Calculated properties

| compound | symmetry | system | method | remark | result |
|---|---|---|---|---|---|
| La4PdNi | P4/mcc, no. 124 | - | DFT (PBEsol) | - | lattice parameter a 7.064 Å; c 6.374 Å |
| ordered MgSn0.5Ge0.5N2 | Pc, no. 7 | copper-on-magnesium substitution (site 1 of 2), 25% Cu doping | DFT (PBEsol) | - | lattice parameter a 5.307 Å; unit cell dimension b 5.659 Å; c 8.579 Å; mean dopant–neighbour distance over the 4 closest atoms 2.057 Å; volume change per atom -1.362 % |
| Ga2Al3N4P | I-4m2, no. 119 | - | r2SCAN meta-GGA | - | lattice parameter a 3.293 Å; c 22.53 Å |
| TeO3 | R-3c, no. 167 | iridium-on-tellurium substitution, 1 of 8 replaced | HSE06 hybrid DFT | - | lattice parameter a 4.940 Å; c 13.00 Å; mean dopant–neighbour distance over the 6 closest atoms 1.909 Å; volume change per atom -0.314 % |
| ordered Hf0.5Zr0.5S1.75Se0.25 | P3m1, no. 156 | bromine-on-sulfur substitution (site 1 of 7), 1 of 28 replaced | r2SCAN+D3(BJ) | - | lattice parameter a 3.664 Å; c 23.75 Å; mean dopant–neighbour distance over the 3 closest atoms 2.796 Å; volume change per atom 0.490 % |
| Pd5Ni4 | Immm, no. 71 | - | DFT (PBEsol) | - | lattice parameter a 2.675 Å; unit cell dimension b 8.002 Å; c 10.82 Å |
| ordered In0.8Al0.2P0.8As0.2 | I-4m2, no. 119 | zinc-on-indium substitution (next to 4 P), 5% Zn doping | r2SCAN meta-GGA | - | lattice parameter a 4.117 Å; c 29.32 Å; mean dopant–neighbour distance over the 4 closest atoms 2.399 Å; volume change per atom -1.043 % |
| AgIn3P2Se2 | P-4m2, no. 115 | lead-on-indium substitution (next to 4 P), 1 of 12 replaced | r2SCAN meta-GGA | - | lattice parameter a 4.223 Å; c 12.25 Å; mean dopant–neighbour distance over the 4 closest atoms 2.710 Å; volume change per atom 1.516 % |
| MgTi4SnC2 | P-6m2, no. 187 | lead-on-tin substitution, 1 of 4 replaced | r2SCAN meta-GGA | - | lattice parameter a 3.142 Å; c 14.32 Å; mean dopant–neighbour distance over the 12 closest atoms 3.063 Å; volume change per atom 0.591 % |
| Rb2Li2PbO4 | C2/m, no. 12 | - | r2SCAN meta-GGA | - | lattice parameter a 12.33 Å; unit cell dimension b 3.431 Å; c 6.503 Å; density ρ 5.827 g/cm3; mean NN distance 2.199 Å; angle between the a and c axes of the conventional cell 109.2 ° |
| RhCoZnSn | F-43m, no. 216 | manganese-on-cobalt substitution, 25% Mn doping | DFT (PBEsol) | doubtful | lattice parameter a 6.096 Å; mean dopant–neighbour distance over the 8 closest atoms 2.664 Å; volume change per atom 1.548 % |
| Y5NiPb3 | P63/mcm, no. 193 | silver-on-nickel substitution, 1 of 4 replaced | r2SCAN meta-GGA | - | lattice parameter a 9.146 Å; c 6.753 Å; mean dopant–neighbour distance over the 6 closest atoms 2.945 Å; volume change per atom 0.825 % |